When CoAl (cobalt aluminide) [Pm3̄m] (under isotropic tensile stress) is calculated with DFT (r2SCAN) (remark: not checked against measurements; run without spin, though a magnetic state lies lower at the highest stress), the ideal hydrostatic tensile strength (first peak of the true stress) is 33.9 GPa, the engineering mean linear strain at the peak stress is 16 % and the ratio of the ideal strength to the triaxial modulus 3B is 0.057.